{"formula": "O interstitial near the amorphous HfO2/amorphous SiO2 interface", "case": "1.8 Å into the amorphous HfO2 from interface 2, bonded to 4 Hf at charge +2, bonded to 2 Hf + 1 Si at charge -2", "xc": "HISS", "remark": "one site in one model; shallow levels aren't counted; includes a wider rearrangement of the stack; the defect moves or rebonds away from this site; its depth differs with its charge", "thermodynamically stable charge state with EF at the valence band maximum of amorphous HfO2 [e]": 2, "stable charge state at the CBM of amorphous HfO2 [e]": -2}